{"formula": "bixbyite In2O3", "sg": "Ia-3", "case": "W on In's site next to a vacancy of In, charge +1, spin 1/2, on the In site with 6 O at a mean 2.18 Å and the In site with 6 O at a mean 2.19 Å, about C1 symmetry, nucleus: W with 6 O at 1.78 to 2.15 Å, part of the defect, 5.44 Å from the atom with the most spin", "xc": "PBEsol on HSE06 geometries", "remark": "transition-metal guests' couplings missed their lab check; this charge is never the stable one; the PAW potential made test molecules' isotropic parts too large; the isotropic part lacks core polarization", "isotropic hyperfine parameter a for ¹⁸³W [MHz]": -0.11}